Computed values

| Formula | Space group | Functional | Result |
|---|---|---|---|
| BaSnTeO6 | P312 | r2SCAN shifted to the HSE06 gap | refractive index at 589 nm (across c) 1.82; refractive index at 589 nm (along c) 1.79 |
| YNiPt2 | P4/mmm | r2SCAN meta-GGA | net moment 0.13 μB/atom |
| rubidium neptunium nitride RbNpN2 | C2/m | r2SCAN meta-GGA | energy of formation -1.08 eV/atom |
| Mg5PdSn intermetallic | P4/mmm | r2SCAN meta-GGA | states at the Fermi level per eV per atom of its element (Pd 4d) 0.096; states at the Fermi level per eV per atom of its element (Sn 5s) 0.032; states at the Fermi level per eV per atom of its element (Sn 5p) 0.39 |
| Ca2ZnBi2 intermetallic | P2_1/c | r2SCAN+rVV10 | energy above hull 17 meV/atom; cohesive energy 3.02 eV/atom; density 6.39 g/cm³; formation energy with spin-orbit coupling -0.756 eV/atom |
| calcium manganese iodide CaMn5I12 | C2/m | r2SCAN+U+rVV10 | energy of formation -1.01 eV/atom |
| barium ruthenium zinc phosphide BaRuZnP | P4/nmm | r2SCAN meta-GGA | quadrupole coupling size (Ru) 67.2 MHz; highest NQR line (Ru) 20.2 MHz; field gradient Vzz (Zn) 1.46 ×10²¹ V/m²; field gradient's asymmetry (Zn) 0.00; quadrupole coupling size (Zn) 4.30 MHz; highest NQR line (Zn) 1.29 MHz |
| Ca2Cu3InGa4 intermetallic | P-4m2 | r2SCAN meta-GGA | mean Bader basin volume (Ca) 14.2 Å³; mean Bader basin volume (Cu) 18.2 Å³; mean Bader basin volume (In) 22.8 Å³; mean Bader basin volume (Ga) 20.1 Å³ |
| La2MgIn | Pmmm | r2SCAN meta-GGA | states at the Fermi level 0.84 per eV per atom |
| ordered Ba0.75Ca0.25F2 | I4/mmm | r2SCAN shifted to the HSE06 gap | refractive index at long wavelengths 1.50; electronic permittivity 2.25; refractive index at 589 nm 1.51; birefringence at long wavelengths 0.000; birefringence at 589 nm 0.000; Abbe number 94 |
| calcium zirconium fluoride CaZrF6 | Cmme | HSE06 hybrid DFT | calculated band gap 8.64 eV |
| nickel palladium neptunium oxide Ni2PdNpO8 | Cmmm | r2SCAN+U | sizes of spin moments (with spin-orbit coupling, Ni) 1.55 μB; sizes of spin moments (with spin-orbit coupling, Pd) 0.18 μB; sizes of spin moments (with spin-orbit coupling, Np) 0.82 μB; net spin moment (with spin-orbit coupling) 4.98 μB per formula unit |